Simulation summary

cubic Si$_{4}$C$_{3}$Ge [P$\bar{4}$3m], at 8 GPa by HSE12 -> theoretical VBM–CBM gap 0.0 eV
Al2Si2O7 [C2/m] by DD-r2SCANH -> theoretical VBM–CBM gap 9.5 eV